First-principles data

compound	case	functional	E_surf [J m⁻²]	experiment
2H-gallium arsenide(10-10) surface	thickness t = 6.9 Å	r²SCAN	0.6	GaAs (zinc-blende, F-43m): surface energy 0.86 J/m² ((110) face)
Ruddlesden-Popper barium orthoplumbate(001) surface	thickness t = 13.3 Å	GGA-PBEsol	0.6	-